DFT results

Crystal, Space group, Functional, Result
triclinic IrAgCa2O6, "P1, no. 1", r²SCAN shifted to the HSE06 gap, static refractive index n(0) 3.12; high-frequency relative permittivity 9.73; real part of the complex refractive index at 589 nm 3.29; optical anisotropy Δn in the long-wavelength limit 0.733; birefringence at a wavelength of 589 nm 1.002; photon energy at which the direct absorption coefficient reaches 1 μm⁻¹ 1.49 eV
rhombohedral AmRbCs2F6, "R-3m, no. 166", r²SCAN shifted to the HSE06 gap, static refractive index n(0) 1.44; high-frequency relative permittivity 2.08; real part of the complex refractive index at 589 nm 1.45; optical anisotropy Δn in the long-wavelength limit 0.008; birefringence at a wavelength of 589 nm 0.008; Abbe coefficient 88
Mg3MoH6, R-3, r²SCAN shifted to the HSE06 gap, static refractive index n(0) 2.85; high-frequency relative permittivity 8.13; real part of the complex refractive index at 589 nm 3.51; optical anisotropy Δn in the long-wavelength limit 0.422; birefringence at a wavelength of 589 nm 1.472; photon energy at which the direct absorption coefficient reaches 1 μm⁻¹ 1.92 eV
orthorhombic Ti2Zn2CaO7, "Imm2, no. 44", r²SCAN shifted to the HSE06 gap, static refractive index n(0) 2.04; high-frequency relative permittivity 4.14; real part of the complex refractive index at 589 nm 2.09; optical anisotropy Δn in the long-wavelength limit 0.072; birefringence at a wavelength of 589 nm 0.083; Abbe coefficient 29